{"compound": "HfZrSnO6", "space_group": "P3m1", "system": "at 15 GPa", "method": "GGA-PBEsol", "calculated band-gap energy [eV]": 3.00}
{"compound": "trigonal YPb2Ge2", "space_group": "P-3m1, trigonal", "method": "revPBE", "ΔEf [eV atom⁻¹]": -0.27}
{"compound": "HfZr5N6", "space_group": "Cm", "system": "-2.4% biaxial strain in the (001) plane", "method": "GGA-PBEsol", "DOS near EF (about ±0.4 eV) [states/eV per atom]": 0.243, "strain-induced change in total energy [meV atom⁻¹]": 24.23, "mean in-plane stress σ∥ (positive = tensile) [GPa]": -14.31}
{"compound": "W", "space_group": "Fm-3m", "method": "r²SCAN+rVV10", "remark": "doubtful: the cell is unstable against strain in DFT", "c11 [GPa]": 12.60, "c12 [GPa]": 464.1, "c44 [GPa]": -210.5}
{"compound": "monoclinic Tl2N2O3S3", "space_group": "Pm, monoclinic", "system": "on the lattice of Cs2N2O3S3", "method": "HSE06@PBE", "calculated band-gap energy [eV]": 1.74}
{"compound": "tetragonal TaSbSe5", "space_group": "I4mm, tetragonal", "system": "at 20 GPa", "method": "GGA-PBEsol", "average volume per atom [A^3/atom]": 23.1}
{"compound": "hexagonal Fe4MgPb", "space_group": "P-6m2, hexagonal", "system": "at 10 GPa", "method": "CHGNet 0.3.0 (machine-learned potential)", "average volume per atom [A^3/atom]": 13.8}
{"compound": "orthorhombic TiAg3Al8", "space_group": "C222, orthorhombic", "method": "GGA-PBE", "DOS near EF (about ±0.4 eV) [states/eV per atom]": 0.454}
{"compound": "orthorhombic Ba2OBr2", "space_group": "Ibam, orthorhombic", "method": "PBE0@PBE", "calculated lowest direct band-gap energy E_dir [eV]": 5.319}
{"compound": "orthorhombic WHfSi2O8", "space_group": "Imm2, orthorhombic", "system": "+2% biaxial strain in the (001) plane, other dimensions held", "method": "HSE06@PBE", "calculated band-gap energy [eV]": 1.37}
{"compound": "monoclinic Ge2ZnO3", "space_group": "C2/m, monoclinic", "method": "r²SCAN", "average of the 4 shortest interatomic distances from the Ge site [Å]": 2.002}
{"compound": "KCs3BrICl2", "space_group": "P4/mmm", "system": "+4.5% shear strain between [001] and [100]", "method": "LDA", "effective mass of electrons [m0]": 0.44}
{"compound": "MgSiO3 ilmenite", "experiment": "MgSiO3 (enstatite, Pbca): band gap = 8.8 eV (300 K, normal-incidence specular reflectance)", "method": "HSE06@PBE", "calculated band-gap energy [eV]": 8.00}
{"compound": "HfGeTi2O8", "space_group": "P422", "system": "at 20 GPa", "method": "HSE", "calculated lowest direct band-gap energy E_dir [eV]": 2.083}
{"compound": "orthorhombic MgGa2GeN4", "space_group": "Pmm2, orthorhombic", "system": "-2% biaxial strain in the (001) plane", "method": "PET-MAD-S 1.6 (machine-learned potential)", "lowest optical phonon frequency at Γ (imaginary shown as negative) [cm-1]": 136.6}
{"compound": "LiInO2", "space_group": "I41/amd", "system": "+3% biaxial strain in the (001) plane, other dimensions held", "method": "GGA-PBEsol", "remark": "without LO-TO splitting", "highest Γ-point phonon frequency [cm-1]": 487}
{"compound": "InGa2Al3P6", "space_group": "P31m", "method": "PET-MAD-S 1.6 (machine-learned potential)", "c44 [GPa]": 36.92, "Poisson's ratio νH in the Hill approximation": 0.258, "empirically predicted hardness HV [GPa]": 6.791, "longitudinal sound speed in the polycrystalline material [km s⁻¹]": 6.374, "transverse elastic wave velocity in the polycrystal [km s⁻¹]": 3.639, "ΘD (elastic) [K]": 434.8}
{"compound": "rhombohedral BaAl2ZrO6", "space_group": "R32, rhombohedral", "method": "r²SCAN", "ΔEf [eV atom⁻¹]": -3.15}
{"compound": "tetragonal Ba2FeNbO6", "space_group": "P4/mmm, tetragonal", "system": "+1.5% biaxial strain in the (001) plane, other dimensions held", "method": "GGA-PBE", "net spin moment [μ_B/atom]": 0.43}
{"compound": "safflorite (CoAs2)", "space_group": "Pnnm, orthorhombic", "system": "-1% uniaxial strain along [100]", "experiment": "unstrained CoAs2 (orthorhombic, Pnnm): density = 7.2 g/cm³", "method": "GGA-PBE", "lattice parameter a [Å]": 5.068, "cell parameter along the b axis [Å]": 5.912, "cell parameter along the c axis [Å]": 3.142, "calculated density [g/cc]": 7.366, "average nearest-neighbour interatomic distance [Å]": 2.352, "shortest Co nearest-neighbour distance [Å]": 2.352}
{"compound": "monoclinic ordered In2Te2.5S0.5", "space_group": "Cm, monoclinic", "method": "PBE+D3(BJ)", "remark": "doubtful: it includes the strain energy of another functional's geometry", "ΔEf [eV atom⁻¹]": -0.28}
{"compound": "monoclinic ordered Hf0.25Zr0.75O2", "space_group": "Pm, monoclinic", "system": "+2.4% biaxial strain in the (001) plane", "method": "GGA-PBEsol", "maximum first-shell bond length around zirconium [Å]": 2.271, "lattice strain Δd/d0 of the (001) planes [%]": -2.238}
{"compound": "Li2AgCl3", "space_group": "Immm", "system": "+2.4% biaxial strain in the (100) plane, other dimensions held", "method": "GGA-PBE", "remark": "doubtful", "harmonic average of the effective mass of holes over crystal directions [m0]": 1.371}
{"compound": "hexagonal YVCo3Si", "space_group": "P6/mmm, hexagonal", "method": "GGA-PBE", "highest spin magnetic moment among all atomic sites [μ_B]": 0.000}